Computed values

LAK on r²SCAN geometries predicts that an O atom (bonded to 1 In, 1 Ga and 1 Zn; to 2 In and 1 Ga without the defect; 3.29 Å from the defect) at an O vacancy (charge +2; the missing O was bonded to 3 In and 1 Zn; nearest metals Zn at 1.7 Å, In at 2.2 Å, In at 2.3 Å, Ga at 3.1 Å and Ga at 3.3 Å) in amorphous-phase InGaZnO₄ (remark: such values missed their lab check; a learned potential made the glass; includes a lasting rearrangement of the glass) has a ¹⁷O quadrupolar coupling constant C_Q of 4.47 MHz.
HSE06 on r²SCAN geometries predicts that an O atom (bonded to 2 Ga and 1 Zn; 2.28 Å from the defect) at interstitial H (charge -1; as a hydroxyl; nearest metals Zn at 2.5 Å, In at 2.6 Å, Zn at 2.6 Å, Zn at 2.9 Å and Zn at 3.0 Å) in a-In–Ga–Zn–O with cation ratio In:Ga:Zn = 1:1:2 (remark: such values missed their lab check; a learned potential made the glass; it may ionize in a larger cell; metals trap two of the electrons, and in HSE06 such forms are almost never as stable as charge +1; includes a lasting rearrangement of the glass) has a ¹⁷O quadrupolar coupling constant C_Q of 4.95 MHz.